- Rh2Sb (space group Pnma, orthorhombic), structure optimized with r2SCAN, axes chosen so that c > a > b: DFT-HSE06 ρ₀λ product along a (constant mean free path approximation) 30.1 ×10⁻¹⁶ Ω m², resistivity–mean free path product for transport along b, constant-λ approximation 23.7 ×10⁻¹⁶ Ω m², ρλ along the c axis at constant λ 20.1 ×10⁻¹⁶ Ω m², resistivity × mean free path (constant MFP, based on direction-averaged conductivity) 24.0 ×10⁻¹⁶ Ω m²
- bare Mo(110), reaction Mo(PhEt)2 → C16H19Mo* + H* (by C-H scission; Mo(PhEt)2 = bis(ethylbenzene)molybdenum) at a full inhibitor layer of bis(dimethylamino)dimethylsilane (bound by SiMe2(NMe2)2 → SiC6H17N2* + ½ H2; 2.0 per nm²), 1.54 nm² cell, gas at 10 Pa: transition-state theory on r²SCAN+rVV10 (remark: not checked against measurements; a structure isn't fully relaxed; assumes that the H is carried off; the inhibitors move aside, over an unknown barrier; with estimated vibrations) log10(r_net / s⁻¹) per site at 150 °C, competing reactions neglected -6.0, log10(r_net / s⁻¹) per site at 250 °C, competing reactions neglected -5.3, log10(r_net / s⁻¹) per site at 350 °C, competing reactions neglected -4.8
- GaN(10-10) surface without adsorbates, reaction Mg(C5H5)2(g) → MgC5H5* + C5H5* (dissociative adsorption; MgC5H5 goes to the N atom and C5H5 to the Ga atom) at two top atoms that surface each other across a trough (bare Ga and bare N), A = 1.32 nm² per surface cell: HSE06-D3(BJ)//r²SCAN+rVV10 (remark: r2SCAN+rVV10 missed its lab check on barriers; a higher saddle may lie on the way; a lower path may exist; crowded by its periodic images; the saddle covers only a later part of the step) barrier height with respect to the start of the path 0.42 eV, relative energy of the transition state (zero = separated reactants) -2.60 eV, Ea,rev 0.17 eV
- non-polar orthorhombic (Pbcn) HfO2 with Mo on 6.25% of the cation sites and compensating vacancies on 3.12% of the cation sites, stress-free, one quasi-random Hf29Mo2O64 cell: DFT-PBEsol (remark: not checked against measurements) total energy difference with respect to the polar Pca2_1 polymorph 43.4 meV per formula unit
- interstitial C at the coincidence interface of tetragonal MoSi2(110) with β-Si3N4(0001), A = 0.53 nm² per solute, coincidence lattice of 3:1 surface meshes, azimuthal rotation 29.9°, Si3N4 strained by 3.1% and 2.8%: DFT-PBEsol (remark: the same calculation in r2SCAN missed its lab check; an idealized interface, with no sites tried inside the Si3N4; the fracture surfaces are metastable; includes a transfer of charge that parted faces wouldn't have) ΔW_sep per solute atom (Rice-Wang), solute on the Si3N4 fracture surface, negative for embrittlement 1.36 eV
- gas-phase reaction Si(CH3)3(OH) → Si(CH3)2(O) + CH4: r²SCAN-D4//PBE0-D3(BJ) (remark: the same calculation in ωB97M-V missed its lab check on main-group barriers) enthalpy of activation at 298 K for a single step 243.6 kJ mol⁻¹
- amorphous oxide of In and Zn in the atomic ratio 1:1, O atom (bonded to 3 In and 1 Zn; 3.40 Å from the defect) at interstitial H (charge -1; as a hydroxyl; nearest metals In at 2.6 Å, In at 2.6 Å, Zn at 2.7 Å, In at 2.7 Å and In at 2.9 Å): DFT-r2SCAN (remark: such values missed their lab check; a learned potential made the glass; it may ionize in a larger cell; metals trap two of the electrons, and in HSE06 such forms are almost never as stable as charge +1) ¹⁷O C_Q -1.69 MHz, quadrupolar asymmetry parameter ηQ 0.88
- hydroxylated cubic bixbyite In2O3(111) at a bridging OH coverage of 3.4 per nm², band of the bend of OH bonded to three In (the higher in wavenumber of 2 such; one mode per cell) at the reacting site before the step O-H* + MoO2Cl2 → O-MoO2Cl* + HCl, in-plane cell area of 1.8 nm²: DFT-PBEsol (remark: such values missed their lab check in r2SCAN+rVV10) harmonic normal-mode frequency 635 cm^-1